Calculated properties

| Formula | System | Functional | Remark | ¹⁷O C_Q [MHz] |
|---|---|---|---|---|
| a-InGaZnO4 at a low density of 5.24 g/cm³ | O atom (bonded to 3 In; 3.76 Å from the defect) at an O vacancy (charge +2; the missing O was bonded to 1 In, 1 Ga and 1 Zn; nearest metals In at 2.5 Å, Zn at 2.7 Å, Ga at 2.8 Å, Zn at 3.0 Å and In at 3.1 Å) | HSE06 on r²SCAN geometries | such values missed their lab check; a learned potential made the glass | 5.06 |